## Cu1 In1 S1 Se1 (I212121, #24), uniaxial ε_[001] = -2.25%, ε⊥ = 0
CHGNet 0.3.0 (machine-learned potential) results
strain energy: 2.107 meV/atom
uniaxial stress (tension positive): -1.271 GPa

## Sn4SiGe5 (Imm2), -1% biaxial strain in the (010) plane
GFN1-xTB (tight binding) results
strain energy: 1.191 meV/atom
average in-plane normal stress (+ tensile, − compressive): -0.732 GPa

## ordered GaSe0.75S1.25 (P1, #1), ε_biax = -2.4% in the (001) plane
GGA-PBEsol results
strain energy: 5.161 meV/atom
average in-plane normal stress (+ tensile, − compressive): -1.588 GPa

## Bi1 Cs2 P1 Sr2 (P4mm, #99), ε_biax = +3% in the (100) plane
mBEEF results
strain energy: 8.354 meV/atom
average in-plane normal stress (+ tensile, − compressive): 1.003 GPa

## Br1 F2 Rb1 (P63/mmc, #194), [0001]–[1-100] shear strain: +1.5%
PET-OMat-S (machine-learned potential) results
strain energy: -0.014 meV/atom
shear component of the stress tensor: -0.011 GPa

## Ag2 Fr1 Rb1 Te2 (P-3m1, #164), [11-20]–[1-100] shear strain: +1.12%
PET-MAD-S 1.6 (machine-learned potential) results
strain energy: 0.182 meV/atom
shear component of the stress tensor: 0.153 GPa

## Cd2 In1 O8 Sc3 (R-3m, #166), ε_biax = -1.2% in the (0001) plane
GGA-PBEsol results
strain energy: 3.112 meV/atom
average in-plane normal stress (+ tensile, − compressive): -3.201 GPa

## Mg4SnSe2Te3 (R3m), +2% biaxial strain in the (0001) plane, other dimensions held
r²SCAN results
strain energy: 7.536 meV/atom
average in-plane normal stress (+ tensile, − compressive): 2.296 GPa

## Br5 Cl1 Cs2 Li4 (I-42m, #121), [100]–[001] shear strain: +1.2%
r²SCAN results
strain energy: 0.172 meV/atom
shear component of the stress tensor: 0.158 GPa

## alpha-tin selenide, -1.6% [100] uniaxial strain
r2SCAN+rVV10 results
strain energy: 1.019 meV/atom
uniaxial stress (tension positive): -0.753 GPa

## chalcopyrite CdSnSb2, ε_biax = +2.4% in the (100) plane
HSE results
strain energy: 7.712 meV/atom
average in-plane normal stress (+ tensile, − compressive): 1.254 GPa

## Ag1 H6 Rb2 Rh1 (P-3m1, #164), ε_biax = -1.5% in the (0001) plane
GGA-PBEsol results
strain energy: 1.054 meV/atom
average in-plane normal stress (+ tensile, − compressive): -0.729 GPa